Crystal, Space group, System, Functional, Remark, Result
HfF₄ surface with (100) orientation, -, "ligand transfer F* + SiI4 → I* + SiFI3, which hands I to a top Hf atom (originally bonded to 6 F), periodic surface cell, 1.52 nm² in area", r²SCAN+rVV10, this method missed its lab check on barriers; the product has a lower form, "overall energy barrier, desorption included (largest energy rise from any state to any later state) 0.90 eV"
α-cristobalite SiO2(101) with 4.9 single silanols per nm², -, "band of the antisymmetric C-H stretch of CH3 bonded to Ga (4 modes per cell) at the reacting site after the step Hf-O-H* + GaMe3 → Hf-O-GaMe2* + CH4 (earlier: HfCl4 binds at O-H and loses Cl as HCl, then H2O replaces the grafted group's Cl with OH, releasing HCl (three times)), 1.6 nm² cell", r²SCAN+rVV10, such values missed their lab check in r2SCAN+rVV10; the product may have lower forms, harmonic freq. (intensity-weighted avg.) 3109 1/cm; anharmonic wavenumber estimated from a Morse potential 2981 1/cm; harmonic wavenumber with deuterium substituted for hydrogen 2300 1/cm
"OH⁻ attack, with N(CH₃)₄⁺, on the Si-Si bond of SiF₂-Si in water, at an edge site of a ten-atom Si cluster capped with H that models a Si(100) surface", -, "associative mechanism, 3 additional explicit waters, preformed etchant complex at 1 mol/L", PBE0-D3(BJ)/SMD//B3LYP-D4, "this method missed its lab check; the change with temperature is unreliable; rough, as its top isn't a saddle", log10 of the reaction rate per bond in 1/s from the Eyring equation at 80 °C with the preassociated etchant complex at 1 M 5.2
AlN (aluminum nitride), -, "defect pair of a nitrogen interstitial and a nitrogen interstitial, charge +1, spin 1/2, about C1 symmetry, nucleus: Al with 4 N at 1.87 to 1.88 Å, 2.76 Å from the atom with the most spin", PBEsol on HSE06 geometries, -, quadrupole coupling constant C_Q(²⁷Al) 4.84 MHz; N↑ − N↓ in the atom's Voronoi cell 0.013 electrons
HfZrO4, Pc, "Sc on Hf's site next to interstitial H, polar orthorhombic phase, Hf and Zr in alternate (001) planes, charge -1, spin 1/2, about C1 symmetry, nucleus: Sc with 7 O at 2.10 to 2.32 Å and 1 H at 2.36 Å, part of the defect, 3.77 Å from the atom with the most spin", PBEsol on HSE06 geometries, not checked against measurements; this charge is never the stable one, eQV_zz/h at the ⁴⁵Sc nucleus -8.37 MHz
cubic RuSi (ruthenium monosilicide), Pm3̄m, "yttrium-for-silicon substitution, chemical potentials bounded by the elemental phases or spontaneous vacancy formation, competing compounds not considered", RPBE on r²SCAN geometries, not checked against measurements, heat of solution of bulk yttrium at the Ru-rich limit 0.54 eV; heat of solution of bulk yttrium at the Si-rich limit 1.01 eV
cubic Mo (molybdenum), Im3̄m, "F–F complex, with each F sitting off-centre in its own Mo vacancy,, 108-atom supercell, F–F distance 2.30 Å, site separation 3.15 Å, 2 common host neighbours, the two F coordinated by 4 and 5 Mo", RPBE on rescaled r²SCAN geometries, "the same calculation in r2SCAN missed its lab check on indium's pairs in Cu and Ag; may include binding to the vacancy beside F; the interaction reaches far, so further shells and periodic images may matter", binding energy of the complex (positive if association is favoured) 1.401 eV
gaseous GeI2, -, name: diiodogermylene, binary-encounter-Bethe (BEB) theory on G0W0 levels//ωB97X-D3(BJ), not checked against measurements, Maxwellian electron-impact ionization rate coefficient at T_e = 2 eV 1e-15 m³/s; Maxwellian electron-impact ionization rate coefficient at T_e = 3 eV 6.9e-15 m³/s; Maxwellian electron-impact ionization rate coefficient at T_e = 5 eV 3.6e-14 m³/s; Maxwellian electron-impact ionization rate coefficient at T_e = 10 eV 1.5e-13 m³/s
amorphous indium zinc oxide with an atomic In:Zn ratio of 5:1, -, "In atom (bonded to 5 O; 3.43 Å from the defect) at an O vacancy holding one H (charge -1; as H on metal; the missing O was bonded to 3 In; nearest metals In at 1.8 Å, In at 2.1 Å, In at 2.4 Å, In at 3.4 Å and In at 3.6 Å)", r2SCAN, "not checked against measurements; a learned potential made the glass; it may ionize in a larger cell; metals trap two of the electrons, and in HSE06 such forms are almost never as stable as charge +1; without the cell's charged background, about 0.2 eV higher per unit of positive charge; with the core hole its sign may differ", initial-state chemical shift of the In 1s binding energy from its mean in the defect-free film -0.38 eV; initial-state In 1s core-level shift (CLS) from the same atom's binding energy in the pristine structure -0.02 eV
[TaO(C₆H₄NO₂)(OH)₃]- (solvent: water), -, "distorted octahedral, singlet, ligand bound by 1 carboxyl O and 1 ring N; ligand, in any protonation state: picolinate", ωB97M-V/SMD//B3LYP-D4 with no outer waters, -, Wiberg bond index between Ta and the carboxyl O of the ligand 0.42; Ta–ligand Wiberg bond order (ring N donor) 0.22; WBI(Ta–O_oxo) 1.62; smallest Ta–O(hydroxide) Wiberg bond index (WBI) 0.74; maximum Ta–OH Wiberg bond index 0.78
orthorhombic Mo₂C (dimolybdenum carbide), Pbcn, "gallium impurity atoms dissolved, chemical potentials bounded by the elemental phases or spontaneous vacancy formation, competing compounds not considered", r2SCAN, not checked against measurements, "equilibrium activation energy for diffusion by the interstitial mechanism, relative to its most stable site (Mo-rich limit) 4.17 eV; equilibrium activation energy for diffusion by the interstitial mechanism, relative to its most stable site (C-rich limit) 4.42 eV"
"initially bare amorphous InGaZnO4, after adsorbing 3.4 HF per nm²", -, 1.16 nm² cell, RPBE//r²SCAN+rVV10, "a rebuilt layer, which a real surface needn't reach; one patch of a glass that a learned potential made", "vacuum potential energy step change from the unmodified surface, relative to the deep-slab potential -0.10 eV"